Simulation summary

formula  method  remark  result
Zr(10-10) on Cu2HgSiSe4(110)  r²SCAN+rVV10  this method failed a lab check: work of separation  work of separation 2.66 J/m²
P-3m1 TiSe2(0001) on P63/mmc PtSn(10-10)  r²SCAN+rVV10  -  work of separation 0.663 J/m²; minimum atom–atom distance between film and substrate 2.69 angstrom; ΔΦ (TiSe2 relative to PtSn) 1.05 eV
MnPd(110) on SrGd2O4(100)  r²SCAN+rVV10  this method failed a lab check: work of separation  work of separation 1.10 J/m²
R3m InSe(0001) on Fm-3m Mg2Sn(111)  r²SCAN+rVV10  -  work of separation 0.389 J/m²; minimum atom–atom distance between film and substrate 2.93 angstrom; potential step due to the interface dipole 0.936 eV
NbSe2(0001) on Na2HgO2(110)  r²SCAN+rVV10  this method failed a lab check: work of separation  work of separation 0.360 J/m²
ScPt3(100) on BiOI(001)  r²SCAN+rVV10  this method failed a lab check: work of separation  work of separation 0.891 J/m²
CaNb2O4(010) on RbAgO(101)  r²SCAN+rVV10  -  work of separation 1.61 J/m²; minimum atom–atom distance between film and substrate 2.24 angstrom; potential step due to the interface dipole 0.314 eV
YCuS2(100) on SnSe(010) (Cmcm)  r²SCAN+rVV10  -  work of separation 0.369 J/m²; minimum atom–atom distance between film and substrate 2.89 angstrom; potential step due to the interface dipole 0.368 eV